DFT results

With ωB97X-D3(BJ), we obtain for gaseous InH2(NHtBu)⁺ (doublet, cation of: (tert-butylamido)dihydridoindium) a In-H distance (center to ligand) of 1.680 Å, a In-N distance of 2.233 Å, a H-In-H angle of 151 degrees and a H-In-N angle of 105 degrees. With ωB97X-D3(BJ), we obtain for gaseous InH(OiPr)⁺ (singlet, cation of: hydrido(isopropoxo)indium) a In-H distance (center to ligand) of 1.645 Å, a In-O distance of 1.888 Å and a H-In-O angle of 173 degrees.